DFT results

At the DFT-r2SCAN level, a Zn atom (bonded to 4 O; to 3 O without the defect; 3.43 Å from the defect) at an O vacancy (charge +2; the missing O was bonded to 1 Ga and 2 Zn; nearest metals Zn at 2.0 Å, Ga at 2.4 Å, Zn at 2.7 Å, Zn at 2.8 Å and Ga at 3.3 Å) in amorphous In-Ga-Zn-O (In:Ga:Zn = 2:1:3) (remark: such values missed their lab check; a learned potential made the glass; includes a lasting rearrangement of the glass) shows a ⁶⁷Zn quadrupolar coupling constant C_Q of 38.2 MHz and a η (EFG) of 0.14. At the LAK on r²SCAN geometries level, a Zn atom (bonded to 4 O at 1.86 to 2.05 Å) in a-Ga-Zn-O (cation ratio Ga:Zn = 1:2) (no defects, quench #5) (remark: such values missed their lab check; a learned potential made the glass; the sign means little, as η is near 1) shows a ⁶⁷Zn quadrupolar coupling constant C_Q of 21.5 MHz. At the LAK on r²SCAN geometries level, a Zn atom (bonded to 4 O; to 5 O without the defect; 3.11 Å from the defect) at interstitial H (charge +1; as a hydroxyl; nearest metals Zn at 2.4 Å, Zn at 2.4 Å, Zn at 2.6 Å, Zn at 2.6 Å and In at 2.7 Å) in a-In-Zn-O (cation ratio In:Zn = 1:5) (remark: such values missed their lab check; a learned potential made the glass) shows a ⁶⁷Zn quadrupolar coupling constant C_Q of -19.9 MHz. At the LAK on r²SCAN geometries level, a Zn atom (bonded to 4 O; 3.92 Å from the defect) at an O vacancy (charge 0; the missing O was bonded to 1 Ga and 3 Zn; nearest metals Zn at 1.4 Å, Zn at 1.8 Å, Zn at 1.9 Å, Ga at 3.0 Å and Zn at 3.4 Å) in a-Ga-Zn-O (cation ratio Ga:Zn = 1:5) (remark: such values missed their lab check; a learned potential made the glass; includes a lasting rearrangement of the glass) shows a ⁶⁷Zn quadrupolar coupling constant C_Q of 19.4 MHz. According to LAK on r²SCAN geometries, a Zn atom (bonded to 4 O; to 3 O without the defect; 3.19 Å from the defect) at an O vacancy (charge +2; the missing O was bonded to 2 Ga and 1 Zn; nearest metals Zn at 1.8 Å, Ga at 2.0 Å, Ga at 2.4 Å, Ga at 3.0 Å and Zn at 3.2 Å) in a-Ga-Zn-O (cation ratio Ga:Zn = 1:1) (remark: such values missed their lab check; a learned potential made the glass) has a ⁶⁷Zn quadrupolar coupling constant C_Q of 23.2 MHz. At the DFT-r2SCAN level, a Zn atom (bonded to 4 O; 3.50 Å from the defect) at interstitial H (charge -1; as H on metal; nearest metals In at 1.8 Å, Zn at 2.6 Å, In at 3.1 Å, Zn at 3.1 Å and Zn at 3.1 Å) in a-In-Zn-O (cation ratio In:Zn = 1:1) (remark: such values missed their lab check; a learned potential made the glass; usually not the lowest form at this charge) shows a ⁶⁷Zn quadrupolar coupling constant C_Q of -19.2 MHz and a η (EFG) of 0.80. At the HSE06 on r²SCAN geometries level, a Zn atom (bonded to 4 O; 3.46 Å from the defect) at an O vacancy holding one H (charge +1; as H on metal; the missing O was bonded to 3 Ga; nearest metals Ga at 1.6 Å, Ga at 2.7 Å, Ga at 3.2 Å, Ga at 3.4 Å and Zn at 3.4 Å) in amorphous Ga-Zn oxide (Ga:Zn = 2:1) (remark: such values missed their lab check; a learned potential made the glass) shows a ⁶⁷Zn quadrupolar coupling constant C_Q of 33.6 MHz. At the LAK on r²SCAN geometries level, a Zn atom (bonded to 4 O at 1.90 to 2.11 Å) in amorphous In-Ga-Zn-O (In:Ga:Zn = 1:1:2) (no defects, quench #7) (remark: such values missed their lab check; a learned potential made the glass) shows a ⁶⁷Zn quadrupolar coupling constant C_Q of 28.5 MHz.